Simulation summary

We ran DFT-r2SCAN on the (11-1) surface of YTh4CoPd14 (C2/m) and found that its surface energy σ is 1.50 J m-2.
When HfNbNi2 (R3m, rhombohedral) is calculated with DFT-r2SCAN, the E_form is -0.30 eV/atom.
When AlAsIn2P2 (Cc, monoclinic) is calculated with r2SCAN+rVV10, the calculated band gap is 1.51 eV.
We ran DFT-r2SCAN on BCu2Nb2 (C2/m, monoclinic) and found that its volumetric mass density is 8.33 g/cm^3, its decomposition energy ΔEd (compound minus competing phases) is 65 meV/atom, its cohesive energy (E_coh) is 5.67 eV/atom and its total density of states (TDOS) at EF is 0.39 per eV per atom.
We ran DFT-r2SCAN on FeHSe2 (Pca2_1, orthorhombic) and found that its E_form is -0.03 eV/atom.
When PdTe4 (C2/m, monoclinic) is calculated with r2SCAN+rVV10, the calculated band gap is 0.00 eV.
We ran DFT-r2SCAN on N4Nb3 (P6_3/m, hexagonal) and found that its atomic volume is 11.4 Å3/atom.
When MgCoSb2 (R-3m) is calculated with r2SCAN+rVV10, the net magnetic moment μ is 0.00 μB/atom.
We ran DFT-r2SCAN on Ni (Fm-3m) (no spin) and found that its volumetric mass density is 9.33 g/cm^3 and its total density of states (TDOS) at EF is 3.423 per eV per atom. When Ni (fcc, Fm-3m) is measured, the density is 8.91 g/cm³ (298 K).
We ran r2SCAN+U+rVV10 on CrF7V (P-1, triclinic) and found that its calculated band gap is 1.85 eV.
When BaO3Re (Pnnm, orthorhombic) is calculated with DFT-HSE06, the E_form is -2.17 eV/atom.
When O5Sc2Se (P-1, triclinic) is calculated with r2SCAN+rVV10, the G is 38 GPa and the modulus of elasticity is 92 GPa.
We ran DFT-r2SCAN on CoFeNb2 (Fm-3m, cubic) and found that its net magnetic moment μ is 0.76 μB/atom.
We ran r2SCAN+rVV10 on MgCoTe3 (P21) (remark: the magnetic order is undecided) and found that its net magnetic moment μ is 0.20 μB/atom.
We ran r2SCAN+U on CuMgO6V2 (P1, triclinic) and found that its E_form is -2.26 eV/atom.
When AuF4 (Fdd2, orthorhombic) is calculated with r2SCAN+rVV10, the E_form is -1.01 eV/atom.